DFT results

According to r2SCAN, a (111)-oriented surface of cubic Ba2MgSeO6 (space group Fm-3m, cubic) (terminated by a half-occupied layer of Mg over Ba, from the bulk band edges) has an EA of 2.41 eV.
According to r2SCAN, a (110)-oriented surface of monoclinic Ca2Zr3O8 (space group C2/m, monoclinic) (terminated by O over O and Ca, from the bulk band edges) has an EA of 2.25 eV.
At the r2SCAN level, a (121)-oriented surface of orthorhombic YCrS3 (space group Pnma, orthorhombic) (terminated by 3 S over S, from the bulk band edges) shows an EA of 5.42 eV.
According to HSE06, a (100)-oriented surface of monoclinic SrSn(PO4)2 (space group C2/c, monoclinic) (terminated by a half-occupied layer of Sr over O, from the bulk band edges) has an EA of -0.07 eV.
At the r2SCAN level, a (110)-oriented surface of monoclinic LaGaTiO5 (space group C2/c, monoclinic) (terminated by O over LaGaO, from the bulk band edges) shows an EA of 3.54 eV.
According to HSE06, a (0001)-oriented surface of β-Zr2N2S (terminated by a half-occupied layer of S over Zr, from the bulk band edges) has an EA of 5.26 eV.
According to r2SCAN, a (011)-oriented surface of monoclinic KPO3NH3 (space group P21/c, monoclinic) (terminated by O over OH, from the bulk band edges) has an EA of 0.77 eV.
According to HSE06, a (10-11)-oriented surface of rhombohedral NdFe3(BO3)4 (space group R32, rhombohedral) (terminated by O over O and B, from the bulk band edges) (remark: 4f levels left out) has an EA of 4.01 eV.
At the HSE06 level, a (010)-oriented surface of orthorhombic Bi2Fe2Ga2O9 (space group Pbam, orthorhombic) (terminated by Bi over 2 O and Ga, from the bulk band edges) shows an EA of 3.18 eV.
According to r2SCAN, a (100)-oriented surface of orthorhombic CaAgSb (space group Pnma, orthorhombic) (terminated by Ca over Ag, from the bulk band edges) (remark: The ionisation energy lies outside the usual range, so it may be wrong) has an EA of 1.62 eV.
At the r2SCAN level, a (100)-oriented surface of tetragonal Y2MoO6 (space group P42/mnm, tetragonal) (terminated by O over 2 O, from the bulk band edges) shows an EA of 5.20 eV.
At the r²SCAN+U level, a (10-1)-oriented surface of monoclinic CrSb(PO4)2 (space group P21/m, monoclinic) (terminated by O over 2 O, from the bulk band edges) shows an EA of 4.54 eV.
According to HSE06, a (10-2)-oriented surface of chondrodite (Mg5Si2O8F2) (terminated by Mg over F and O, from the bulk band edges) has an EA of -0.32 eV.
According to HSE06, a (100)-oriented surface of monoclinic Ca3MgSi2O8 (space group P21/c, monoclinic) (terminated by O (out of CaO2) over CaO (out of CaO2) and Si, from the bulk band edges) has an EA of 1.58 eV.
According to r²SCAN+rVV10, a (101)-oriented surface of tetragonal Cu2InGaTe4 (space group I-4, tetragonal) (terminated by Te over Ga, from the bulk band edges) has an EA of 4.23 eV.
At the HSE06 level, a (111)-oriented surface of full-Heusler Ru2TiSi (terminated by a half-occupied layer of Ti over Ru, from the bulk band edges) shows an EA of 2.29 eV.